compound  system  theory  remark  result
O-deficient site (V_O) with added N close to the a-Al2O3/a-InGaZn4O7 interface  6.4 Å into the a-InGaZn4O7 from interface 1  HSE06  one site in one model; the glass itself may hold the carrier; includes a wider rearrangement of the stack; this method missed its lab check  (+2/-1) charge transition level above the a-InGaZn4O7 VBM 1.48 eV; (+1/-1) charge transition level above the a-InGaZn4O7 VBM 1.48 eV
O vacancy near the amorphous HfO2/amorphous InGaZn4O7 interface  0.9 Å into the a-InGaZn4O7 from interface 2  r2SCAN  one site in one model; the glass itself may hold the carrier; the same calculation in HSE06 missed its lab check  (+1/0) charge transition level above the a-InGaZn4O7 VBM 0.88 eV